DFT results

(100)-oriented CoCu$_5$Al surface (space group I4mm, No. 107), 5.2-Å-thick slab; HSE (remark: doubtful: it includes the strain energy of another functional's geometry); surface formation energy 1.40 J/m^2
(010)-oriented NbCoAl surface (space group Pnma, No. 62), 5.8-Å-thick slab; HSE (remark: doubtful: it includes the strain energy of another functional's geometry); surface formation energy 2.29 J/m^2
(100)-oriented Mn$_2$ZrGe$_2$ surface (space group I4/mmm, No. 139), 3.8-Å-thick slab; LDA (remark: doubtful: it includes the strain energy of another functional's geometry); surface formation energy 2.24 J/m^2
AgCu3 (space group P4/nmm), (101) surface, 8.0 Å film; GGA-PBEsol; surface formation energy 1.61 J/m^2
(100)-oriented LaIr$_2$In$_2$ surface (space group I4/mmm, No. 139), 4.3-Å-thick slab; HSEsol+SOC (remark: doubtful: it includes the strain energy of another functional's geometry); surface formation energy 1.21 J/m^2
(110)-oriented RuIr$_5$Ga$_4$ surface (space group P4/mmm, No. 123), 8.0-Å-thick slab; GGA-PBEsol; surface formation energy 2.02 J/m^2
(110)-oriented SrZrO$_3$ surface (space group C2/c, No. 15), 11.1-Å-thick slab; MS-B86bl (remark: doubtful: it includes the strain energy of another functional's geometry); surface formation energy 1.31 J/m^2
sanguite (KCuCl$_3$), (010) surface, 13.7-Å-thick slab; PBEsol+D3(BJ) (remark: not the ground state; doubtful); surface formation energy 0.50 J/m^2
(100)-oriented BaZnTiSe$_4$ surface (space group P4/nbm, No. 125), 12.2-Å-thick slab; r²SCAN; surface formation energy 0.23 J/m^2
Pt2Ni3 (space group I4/mmm), (110) surface, 7.6 Å film; r²SCAN; surface formation energy 2.16 J/m^2
(100)-oriented TiVN surface (space group P4/nmm, No. 129), 7.5-Å-thick slab; r²SCAN; surface formation energy 2.89 J/m^2
HfZr3N2 (space group Amm2), (010) surface, 7.6 Å film; HSEsol (remark: doubtful: it includes the strain energy of another functional's geometry); surface formation energy 2.38 J/m^2
(010)-oriented BaN$_3$Cl surface (space group P2$_1$/m, No. 11), 4.4-Å-thick slab; r²SCAN; surface formation energy 0.30 J/m^2
V2RhC (space group R3m), (11-20) surface, 4.3 Å film; BEEF-vdW (remark: doubtful: it includes the strain energy of another functional's geometry); surface formation energy 2.80 J/m^2
(110)-oriented Mg$_4$La$_5$Al surface (space group P4/mmm, No. 123), 10.9-Å-thick slab; GGA-PBEsol; surface formation energy 0.88 J/m^2
(11$\bar{2}$0)-oriented MgTi$_5$ surface (space group P$\bar{6}$m2, No. 187), 8.8-Å-thick slab; LDA (remark: doubtful: it includes the strain energy of another functional's geometry); surface formation energy 1.85 J/m^2
Mg2Rh3Si (space group Cmmm), (010) surface, 12.7 Å film; r²SCAN; surface formation energy 1.91 J/m^2
(110)-oriented La$_3$Zn$_2$Al surface (space group P4/mmm, No. 123), 7.8-Å-thick slab; PET-OMat-S (machine-learned potential); surface formation energy 0.73 J/m^2
(100)-oriented Zr$_2$AuC surface (space group Cmcm, No. 63), 8.1-Å-thick slab; AM05 (remark: doubtful: it includes the strain energy of another functional's geometry); surface formation energy 2.40 J/m^2
Ta8Pt (space group I4/mmm), (100) surface, 14.4 Å film; PET-OMat-S (machine-learned potential); surface formation energy 3.00 J/m^2
(100)-oriented HfAu$_5$ surface (space group C2/m, No. 12), 4.4-Å-thick slab; MACE-MPA-0 (machine-learned potential); surface formation energy 0.88 J/m^2
(100)-oriented Pd$_2$Au$_3$Sn$_2$ surface (space group C2/m, No. 12), 9.2-Å-thick slab; PET-OMat-S (machine-learned potential); surface formation energy 0.77 J/m^2
(010)-oriented Ti$_4$W surface (space group P2$_1$/m, No. 11), 6.9-Å-thick slab; r2SCAN+SOC (remark: doubtful: it includes the strain energy of another functional's geometry); surface formation energy 2.18 J/m^2
HfNb2P (space group Cmcm), (010) surface, 9.8 Å film; r²SCAN; surface formation energy 2.42 J/m^2
(010)-oriented AgCuNiSn surface (space group Ama2, No. 40), 8.9-Å-thick slab; SevenNet-l3i5 (machine-learned potential); surface formation energy 0.72 J/m^2
AgSnBi (space group R-3m), (11-20) surface, 4.5 Å film; r²SCAN; surface formation energy 0.49 J/m^2
(101)-oriented L10 AuCu surface, 6.6-Å-thick slab; EAM (force field); surface formation energy 1.33 J/m^2
(100)-oriented Y$_3$InS surface (space group Cmcm, No. 63), 3.9-Å-thick slab; HSE (remark: doubtful: it includes the strain energy of another functional's geometry); surface formation energy 1.16 J/m^2
(100)-oriented Fe$_2$Pd$_8$Ag surface (space group C2/m, No. 12), 6.6-Å-thick slab; HSE12 (remark: doubtful: it includes the strain energy of another functional's geometry); surface formation energy 1.69 J/m^2
(100)-oriented La$_3$Cu$_2$Sn$_2$ surface (space group Immm, No. 71), 10.9-Å-thick slab; r2SCAN+D3(BJ)-ATM (remark: doubtful: it includes the strain energy of another functional's geometry); surface formation energy 1.26 J/m^2
TiTa (space group P4/nmm), (001) surface, 12.9 Å film; GGA-PBEsol; surface formation energy 1.66 J/m^2
(11$\bar{2}$0)-oriented MnCuGa surface (space group P6$_3$/mmc, No. 194), 8.2-Å-thick slab; BEEF-vdW (remark: doubtful: it includes the strain energy of another functional's geometry); surface formation energy 1.33 J/m^2